Calculated properties

1. BaIr4Sn6 (I-42m): DFT (r2SCAN) Drude plasma frequency 2.85 eV, root mean square (RMS) electron velocity on the Fermi surface 5.76 ×10⁵ m/s, product of electrical resistivity ρ and carrier mean free path λ 37.0 ×10⁻¹⁶ Ω m², ωp,min 1.47 eV, maximum plasma frequency 3.33 eV, resistivity–mean free path product along the best axis 28.2 ×10⁻¹⁶ Ω m²